Simulation summary

According to PBEsol on r²SCAN+rVV10 geometries, a Pca2_1 Hf$_{0.5}$Zr$_{0.5}$O$_{2}$ (100) slab in vacuum (6 cation layers) (polar axis along c, alternating Hf and Zr planes, 2 H$_{2}$O adsorbed per 26 Å² surface cell on each side) (remark: not checked against measurements) has an E − E$_{ref}$ (ref.: bulk monoclinic P21/c with isolated H$_{2}$O at 0 K) of 6.8 meV per cation.